Computed values

* amorphous oxide of Ga and Zn in the atomic ratio 5:1, hydroxyl's O at interstitial H (charge +1): LAK on r2SCAN geometries (remark: such values missed their lab check; a learned potential made the glass; some sites include a lasting rearrangement of the glass) 33-site mean of the magnitude of C_Q = eQV_zz/h for O-17 6.43 MHz, smallest absolute ¹⁷O NQCC (C_Q) of 33 oxygen sites 3.81 MHz, greatest magnitude of C_Q = e²qQ/h for ¹⁷O among 33 sites 8.06 MHz, standard deviation (1σ) of the magnitude of the ¹⁷O quadrupolar coupling constant C_Q over 33 sites 1.00 MHz, mean abs(C_Q) of ¹⁷O over 24 sites coordinated by 2 Ga 6.53 MHz, absolute value of C_Q(¹⁷O), averaged over the 3 sites with 2 Ga + 1 Zn coordination 6.76 MHz